{"formula": "Cs₂BaHgSb₂", "sg": "Pmc2₁, no. 26", "case": "temperature: 200", "xc": "Boltzmann equation in PET-OMAD, on a structure that the potential relaxed and DFT didn't", "proportion of lattice thermal conductivity due to interband phonon tunnelling at 200 K (Boltzmann transport, machine-learned interatomic potential) [%]": 13, "relative contribution of four-phonon processes to the scattering of heat-carrying modes at 200 K, from the Boltzmann transport equation with a machine-learned potential [%]": 11, "MFP below which phonons contribute 50% of κ_lat at 200 K (ML potential, BTE) [nm]": 11.5}